According to HSE06, PbZnSr4N2 in Cmmm has a calculated bandgap of 0.00 eV.